Computed values

formula & space group & case & theory & result \\
\hline
triclinic bismuth tin selenide (Bi$_2$SnSe$_5$) & P1 & - & rVV10 & density 5.798 g/cc; average nearest-neighbor distance 2.661 Å; cell parameter a 6.411 Å; lattice parameter b 7.057 Å; unit-cell edge length c 7.159 Å; mean bond length between the Bi site and its 3 nearest neighbours 2.808 Å \\
rhombohedral ZnMg$_3$S$_3$Se & R3m & +0.5% (11-20) biaxial strain & AM05 & calculated energy gap 2.2 eV \\
ThCr2Si2-type GdIr$_2$Si$_2$ & - & +1% (001) biaxial strain & rev-vdW-DF2+U+SOC & magnetization M 0.0 μB per atom \\
tetragonal lithium tantalum nitride (LiTaN$_2$) & I-42d & - & DFT-HSE06 & calculated energy gap 3.1 eV \\